DFT results

AlPS2Se2 (space group C2, No. 5) by PET-OMat-S+D3(BJ) (machine-learned potential) => formation enthalpy -0.50 eV per atom